clean Cu(111) vs. amorphous HfO2 with 6.7 OH/nm², initial uptake of (cyclopentadienyl)tris(dimethylamido)hafnium after the inhibitor butylphosphonic acid (100 Pa; a full layer wherever it stays), p_precursor = 10 Pa; transition-state theory on optB88-vdW//r2SCAN+rVV10 (no better than guessing on published processes) (remark: r2SCAN+rVV10 missed its lab check on sticking probabilities; first steps on ideal surfaces, not a film's selectivity; one patch of a glass that a learned potential made; the limits are for a further step that takes 1 s or no time; this approach missed its lab check on selectivity; uptake on Cu(111) is rough; uptake on HfO2 is rough); log10 uptake-rate ratio, Cu(111) over HfO2, at 150 °C (lower bound) -39.9; log10 uptake-rate ratio, Cu(111) over HfO2, at 250 °C (lower bound) -31.4; log10 uptake-rate ratio, Cu(111) over HfO2, at 350 °C (lower bound) -25.6; upper bound on log10 of the uptake-rate ratio, Cu(111) to HfO2, at 150 °C -4.7; upper bound on log10 of the uptake-rate ratio, Cu(111) to HfO2, at 250 °C -3.0; upper bound on log10 of the uptake-rate ratio, Cu(111) to HfO2, at 350 °C -1.8